Computed values

amorphous Ga-Zn-O with Ga:Zn = 1:2, O atom (bonded to 1 Ga and 2 Zn; 3.46 Å from the defect) at an O vacancy holding one H (charge +1; as H on metal; the missing O was bonded to 4 Zn; nearest metals Zn at 1.7 Å, Zn at 2.0 Å, Zn at 2.2 Å, Zn at 2.7 Å and Zn at 3.2 Å) by HSE06 on r2SCAN geometries (remark: such values missed their lab check; a learned potential made the glass) => ¹⁷O C_Q 5.63 MHz
reaction Mo(CH2CHCH2)Cp(CO)2* + O* → Mo(cyclo[CCHCHCHCH])(CH2CHCH2)(CO)2* + OH* on Mo(111) by harmonic transition-state theory on RPBE//rev-vdW-DF2 => log10(k_f/s⁻¹) at 200 °C, per site at unit coverages 7.2, log10(k_f/s⁻¹) at 300 °C, per site at unit coverages 8.2, log10(k_f/s⁻¹) at 400 °C, per site at unit coverages 8.9, 300 °C reverse rate constant per site at unit coverages, log10(k/s⁻¹) 8.7
reaction Ru(dmpd)2(g) + CH3OH(g) → Ru(s) + 2 Hdmpd(g) + HCHO(g), Hdmpd: 2,4-dimethyl-1,3-pentadiene, dmpd: 2,4-dimethylpentadienyl by optB88-vdW//rev-vdW-DF2 (remark: this method missed its lab check, putting depositions too far uphill) => reaction energy (electronic) -0.14 eV, free energy of reaction, ΔG_r, at 200 °C and a partial pressure of 1 bar for each gas -1.40 eV, free energy of reaction, ΔG_r, at 300 °C and a partial pressure of 1 bar for each gas -1.65 eV, free energy of reaction, ΔG_r, at 400 °C and a partial pressure of 1 bar for each gas -1.89 eV
SiC [F-43m], Sn on Si's site at the C core of the 90° Shockley partial, Burgers vector 1/6⟨112⟩, line along ⟨110⟩, glide plane (111), core structure: glide set, with the double-period reconstruction, one defect per 12.3 Å of line by HSE06 on r2SCAN geometries (remark: not checked against measurements) => most stable charge state at the dislocation core with the Fermi level at mid-gap 0.00 e, thermodynamically stable defect charge state in bulk, midgap Fermi level 0.00 e
reaction Rh(EtCp)(cod)* → Rh(EtCp)* + cod* on Rh(211) precovered with 11.2 H per nm², 1.78 nm² cell, cod: 1,5-cyclooctadiene by r2SCAN+rVV10//rev-vdW-DF2 (remark: the same calculation in rev-vdW-DF2 missed its lab check on clean surfaces' barriers; the barrier may be too high, as the path starts above the reactants' lowest state; a lower path, on which other bonds change too, may exist; DFT didn't follow the whole path; the slab's lower magnetic state isn't used) => E_TS − E(gas-phase reactant) -1.49 eV
zinc-blende ZnSe [F-43m], N on Se's site next to a vacancy of Se, in its lowest form at each charge by DD-r2SCAN (remark: not checked against measurements) => trap level E_t − E_v (+/-) 1.89 eV, pressure derivative of the (+1/-1) level position above the valence-band maximum -135 meV/GPa, pressure coefficient of E_C − ε(+1/-1) 205 meV/GPa
the aqueous cleavage of the Si-N bond of SiF3-N(SiH3)2 (a cluster model of silicon nitride) by H3PO4, 6 further explicit waters, etchant at 1 mol/L, associative path by ωB97M-V/C-PCM//B3LYP-D4 (remark: this method missed its lab check; ωB97M-V's Si-N barriers are far below those from measured etch rates) => Gibbs free energy barrier at 25 °C (largest rise from the reactants or any preceding minimum) 50.8 kJ/mol, lg(k/s⁻¹) per bond from Eyring theory at 25 °C and c(etchant) = 1 mol/L 3.9
Cl-for-O substitution in amorphous Ga-Zn oxide with 1 Ga to every 1 Zn, at an O site with original bond lengths of 1.86 and 1.87 Å (Ga–O) and 1.93 Å (Zn–O), E_F at the CBM, relative to ½Cl2 and ½O2 by r²SCAN (remark: a learned potential made the glass; not checked against measurements; one site in one model) => ΔE_f (charge +1) 1.52 eV
CCHCHCHCCHCHC adsorbed on Pt(111) by rev-vdW-DF2 => shortest C–Pt bond length between adsorbate and surface 1.95 Å, longest C–C bond in the adsorbed species 1.48 Å
wurtzite AlN, complex of an Al-site vacancy and Sc substituting for Al (V_Al–Sc_Al), charge 0, spin 3/2, about Cs symmetry, nucleus: Al with 4 N at 1.86 to 1.89 Å, 3.8 Å from the atom with the most spin, mean of 2 alike by PBEsol on HSE06 geometries (remark: the isotropic part lacks core polarization) => isotropic hyperfine parameter a for ²⁷Al -6.70 MHz, axial part b of the aluminum-27 hyperfine interaction (A∥ = A_iso + 2b) 0.39 MHz
acid hydrolysis of the Si-O bond in Si(OH)3-OH by aqueous H3O⁺, with 6 extra explicit water molecules and 1 M etchant, via an associative route by ωB97M-V/SMD//B3LYP-D4 (remark: this method missed its lab check; probably too high, as the hydronium must stay beside the bond) => ΔE‡_elec(gas) contribution to ΔG‡ (25 °C) -49.8 kJ/mol, continuum solvation term of the activation Gibbs energy ΔG‡ at 25 °C 42.9 kJ/mol, ZPE contribution to ΔG‡ at 25 °C 12.2 kJ/mol, thermal enthalpy component of the free energy barrier at 25 °C -3.2 kJ/mol, entropy correction (-TΔS) to the Gibbs activation energy at 25 °C 59.4 kJ/mol
PtAl2 [Fm-3m], fluorite-type structure, in tension along [210], other stresses relaxed by RPBE (remark: past the first instability in r2SCAN) => true stress σ at a tensile strain of 25% 20.9 GPa, true stress σ at a tensile strain of 27.5% 22.1 GPa, true stress σ at a tensile strain of 30% 22.7 GPa, true stress σ at a tensile strain of 32.5% 22.7 GPa, true stress σ at a tensile strain of 35% 22.1 GPa